First-principles data

With hybrid DFT (HSE06), we obtain for tetragonal Mg₃HgAu₂ (space group P4/mmm, No. 123) an average DOS within approximately ±0.2 eV of the Fermi level of 0.241 states/eV per atom.

Calculations on orthorhombic Y₄AuAl₃ (space group Pmm2, No. 25) with LAK yield an average DOS within approximately ±0.2 eV of the Fermi level of 0.745 states/eV per atom.

With hybrid DFT (HSE06), we obtain for tetragonal Ta₅Cu (space group P4/mmm, No. 123) an average DOS within approximately ±0.2 eV of the Fermi level of 0.881 states/eV per atom.

With SG4, we obtain for tetragonal Hf₄NbGa₃ (space group I4/mmm, No. 139) an average DOS within approximately ±0.2 eV of the Fermi level of 0.340 states/eV per atom.

With optB88-vdW, we obtain for TaWIr3Co3 (space group Amm2) an average DOS within approximately ±0.2 eV of the Fermi level of 0.721 states/eV per atom, a near-EF spin polarization of 5.23 % and a highest spin moment of any atom of 0.247 Bohr magnetons.

Calculations on hexagonal Sc₃Pd₂Ga₄ (space group P6̄, No. 174) with AM05 yield an average DOS within approximately ±0.2 eV of the Fermi level of 0.356 states/eV per atom.

Calculations on Si2CSn (space group Pmm2) (at 1.5 GPa) with hybrid DFT (HSE06) (remark: doubtful: the average over energy may be far from the value at the Fermi level itself, and can even change the other way) yield an average DOS within approximately ±0.2 eV of the Fermi level of 0.313 states/eV per atom.

Calculations on BaIrRh2In4 (space group R-3m) (+4.5% biaxial strain in the (11-20) plane) with DFT-PBEsol yield an average DOS within approximately ±0.2 eV of the Fermi level of 0.566 states/eV per atom, a total energy per atom referenced to zero strain of 32.47 meV atom⁻¹ and an average in-plane stress (tensile positive) of 4.641 GPa.

With SCAN, we obtain for Pb6Si3C (space group I-4m2) (remark: doubtful) an average DOS within approximately ±0.2 eV of the Fermi level of 0.395 states/eV per atom.

Calculations on rhombohedral BaNbSb₂ (space group R3̄m, No. 166) with DFT (LDA) yield an average DOS within approximately ±0.2 eV of the Fermi level of 0.847 states/eV per atom and a Fermi velocity averaged over the Fermi surface of 2.602 10⁵ m/s.

With DFT (r2SCAN), we obtain for Ti3Nb2Cr2 (space group C2/m) (on the lattice of Ti3Nb2Mo2) an average DOS within approximately ±0.2 eV of the Fermi level of 1.406 states/eV per atom.

Calculations on orthorhombic Ni₅Ag₃ (space group Cmmm, No. 65) (using the Ni₅Cu₃ cell parameters) with DFT (r2SCAN) yield an average DOS within approximately ±0.2 eV of the Fermi level of 0.812 states/eV per atom, a near-EF spin polarization of -64.18 % and a highest spin moment of any atom of 0.553 Bohr magnetons.